r2SCAN+rVV10 with HSE06 band edges predicts that the MoSeS/MoTe2 vdW heterojunction has a barrier height for electrons going from MoTe2 to MoSeS of -0.571 eV.
HSE06 with spin–orbit coupling predicts that the In0.8125Al0.1875As0.1875P0.8125/InP heterojunction on InP(001) has a barrier height for electrons going from In0.8125Al0.1875As0.1875P0.8125 to InP of -0.164 eV, a barrier height for holes going from In0.8125Al0.1875As0.1875P0.8125 to InP of 0.029 eV, a computed band gap Eg of In0.8125Al0.1875As0.1875P0.8125 of 1.519 eV and a computed band gap Eg of InP of 1.384 eV.